{"compound": "TaN", "space_group": "P-6m2", "system": "WC-type crystal, [0001] shear loading on (11-20), cell otherwise free to relax", "method": "DFT (r2SCAN)", "remark": "past the first instability in r2SCAN", "relative volume change at 17.5% shear strain [%]": 2.7, "relative volume change at 21% shear strain [%]": 3.7, "relative volume change at 24.5% shear strain [%]": 4.9, "relative volume change at 28% shear strain [%]": 6.2}
{"compound": "ZrSi2", "space_group": "Cmcm", "system": "C49 phase (c < a < b setting), (100)[001] shear, remaining stress components relaxed to zero", "method": "DFT (r2SCAN)", "remark": "past the first instability in r2SCAN", "relative volume change at 14% shear strain [%]": 2.6, "relative volume change at 17.5% shear strain [%]": 3.9, "relative volume change at 21% shear strain [%]": 5.2, "relative volume change at 24.5% shear strain [%]": 6.7, "relative volume change at 28% shear strain [%]": 8.2}